| Formula | Symmetry | Case | Theory | Remark | Result |
|---|---|---|---|---|---|
| wurtzite ZnO | P63mc | interstitial Ni | HSE06 hybrid DFT | - | r_min(Ni–O), charge state q = +2 2.03 Å; r_min(Ni–O), charge state q = +1 1.77 Å |
| ferroelectric LiNbO3 | R3c | Ni on Li's site | DD-RSH-CAM | - | r_min(Ni–O), charge state q = 0 2.07 Å; off-center distance of the Ni dopant, charge state 0 0.16 Å; r_min(Ni–O), charge state q = -1 2.02 Å; off-center distance of the Ni dopant, charge state -1 0.17 Å |
| t-zirconium oxide | - | nickel interstitial (Ni(i)) | r2SCAN meta-GGA | this charge state isn't settled | r_min(Ni–O), charge state q = +4 1.85 Å |
| cubic SrTiO3 | Pm-3m | Ni on Sr's site | HSE06 hybrid DFT | - | r_min(Ni–O), charge state q = -1 2.04 Å; off-center distance of the Ni dopant, charge state -1 1.42 Å |